Si replacing O (Si_O) in CdIn2O4 in I41/amd (1 out of 16) was studied in DD-RSH-CAM (remark: doubtful: the run may have ended in a false, metastable or unconverged electronic or spin state), where its calculated largest eigenvalue gap in the neighborhood of the Fermi level equals 1.331 eV, its calculated highest occupied to lowest unoccupied eigenvalue gap equals 0.000 eV, its total spin magnetic moment of the cell equals 0.500 Bohr magnetons and its max. atomic spin moment m_s equals 0.155 Bohr magnetons.

Within HISS, Nb13Au3 in Pmmm is found to have an electronic density of states near the Fermi level (within about 0.4 eV) of 0.813 states/eV per atom.

A (010)-oriented surface of Pd2Cu3Ga8 in Cmmm (18.4 Å slab) was studied in r2SCAN meta-GGA (remark: doubtful), where its work function φ equals 4.4 eV.

Within DFT (PBEsol), InGaS3 in Cc is found to have an electron band mass of 0.21 m₀.

Within optB88-vdW, a (001)-oriented surface of LaSbO4 in C2/c (10.2 Å slab) is found to have a valence band maximum below the vacuum level of 5.7 eV.

Tl7InTe4 in P3m1 was studied in DFT (PBEsol), where its energy of mixing ΔE_mix (reference states: In2Te and Tl2Te, both in space group P-3m1) equals 0.041 meV/atom.

A neutral Ta vacancy (9-fold site) in Ta2Si in Pnma (24-atom cell) was studied in HSE06 hybrid DFT, where its electronic density of states near the Fermi level (within about 0.4 eV) equals 0.298 states/eV per atom.

A neutral Ta interstitial in Hf2Ta2SSe7 in P3m1 (36-atom cell, from the pure elements) was studied in rVV10, where its formation energy equals 1.2 eV.

Within r2SCAN meta-GGA, the (11-20) surface of Zr2TiN in P63/mmc (6.3 Å film) is found to have a work function φ of 3.0 eV.

A neutral Mo monovacancy (V_Mo) in MoNi7 in Fm-3m (32 atoms per supercell) was studied in r2SCAN meta-GGA, where its electronic density of states near the Fermi level (within about 0.4 eV) equals 1.093 states/eV per atom, its spin polarization near the Fermi level equals -51.48 %, its total spin magnetic moment of the cell equals 12.09 Bohr magnetons and its max. atomic spin moment m_s equals 0.966 Bohr magnetons.

Within DFT (PBEsol), the (100) surface of MgGaNO in Pca21 (11.2 Å film) is found to have a valence band maximum below the vacuum level of 5.1 eV.

A neutral La-on-Ir antisite (site 3 of 3) in La2Ir4RhGe3 in P-4m2 (30-atom cell) was studied in HSE06 hybrid DFT, where its electronic density of states near the Fermi level (within about 0.4 eV) equals 0.420 states/eV per atom.